DFT results

(001) WMo2Si6 surface in No. 21, 6.6 Å thick film; PET-OMAD-S (machine-learned potential); specific surface energy: 1.96 J/m2
(100) rutile VO2 surface in No. 136, 9.2 Å thick film; DFT-PBE; specific surface energy: 0.47 J/m2
(010) TiTaCoAl3 surface in No. 38, 3.7 Å thick film; MACE-MPA-0 (machine-learned potential); specific surface energy: 1.71 J/m2
(11-20) Sn2GeSeTe2 surface in No. 156, 8.7 Å thick film; PET-OMAD-S (machine-learned potential); specific surface energy: 0.28 J/m2
(100) ordered RuGe0.5Si0.5 surface in No. 4, 4.8 Å thick film; PET-MAD-S 1.6+D3(BJ) (machine-learned potential); specific surface energy: 2.27 J/m2
(100) KMnP surface in No. 129, 7.6 Å thick film; MACE-MPA-0 (machine-learned potential) (remark: not the ground state); specific surface energy: 0.60 J/m2
(010) ordered In0.4Ga0.6P surface in No. 8, 8.0 Å thick film; DFT (r2SCAN) (remark: doubtful: it includes the strain energy of another functional's geometry); specific surface energy: 0.77 J/m2
(100) ordered PbS0.5Se0.5 surface in No. 129, 4.2 Å thick film; PET-OMat-S (machine-learned potential); specific surface energy: 0.17 J/m2
(0001) rhombohedral Ni3S2 surface, 7.0 Å thick film; r²SCAN+rVV10 (remark: doubtful: it includes the strain energy of another functional's geometry); specific surface energy: 1.68 J/m2
(11-20) ordered ZnS0.5Se0.5 surface in No. 160, 5.8 Å thick film; DFT-PBE (remark: doubtful: it includes the strain energy of another functional's geometry); specific surface energy: 0.36 J/m2
BaSrSi4 in I-4m2, (100) surface, 9.0 Å film; PET-OMAD-S (machine-learned potential); specific surface energy: 0.73 J/m2
(010) orthorhombic PbF2 surface, 9.6 Å thick film; DFT (LDA) (remark: doubtful: it includes the strain energy of another functional's geometry); specific surface energy: 0.47 J/m2
Ga2Al2As3Sb in R3m, (11-20) surface, 4.1 Å film; PET-MAD-S 1.6 (machine-learned potential); specific surface energy: 0.57 J/m2
(110) Mn2IrAu surface in No. 123, 4.0 Å thick film; DFT-PBEsol (remark: not the ground state); specific surface energy: 2.00 J/m2
K in Im-3m, (110) surface, 11.1 Å film; MACE-MPA-0 (machine-learned potential); specific surface energy: 0.06 J/m2; vs experiment: K (bcc, Im-3m): mean surface energy 0.149 J/m²
(11-20) Ga2AlAs3 surface in No. 156, 10.1 Å thick film; DFT (LDA) (remark: doubtful: it includes the strain energy of another functional's geometry); specific surface energy: 0.85 J/m2
TiTaWMo in Cmm2, (010) surface, 9.1 Å film; EAM (force field); specific surface energy: 2.01 J/m2
(010) FeB-type YNi surface, 6.1 Å thick film; DFT (r2SCAN) (remark: doubtful: it includes the strain energy of another functional's geometry); specific surface energy: 1.38 J/m2
(11-20) HfMoN2 surface in No. 187, 7.4 Å thick film; DFT-PBEsol; specific surface energy: 1.76 J/m2
(10-10) MnFeTe2 surface in No. 164, 14.4 Å thick film; DFT-PBE; specific surface energy: 0.55 J/m2
(0001) hcp Co surface, 6.0 Å thick film; DFT (r2SCAN); specific surface energy: 2.31 J/m2; vs experiment: Co (β (HCP), P63/mmc): mean surface energy 2.1 J/m²
(001) Ti2Ag surface in No. 139, 11.8 Å thick film; DFT (r2SCAN) (remark: doubtful: it includes the strain energy of another functional's geometry); specific surface energy: 2.92 J/m2
stishovite (SiO2) in No. 136, (110) surface plane, 11.8 Å thick film; BKS (force field); specific surface energy: 2.92 J/m2; vs experiment: SiO2 (phase not stated): mean surface energy 0.287 J/m² (surface free energy in vacuo)
(110) fluorite-type PtAl2 surface in No. 225, 10.4 Å thick film; DFT-PBE (remark: doubtful: it includes the strain energy of another functional's geometry); specific surface energy: 1.35 J/m2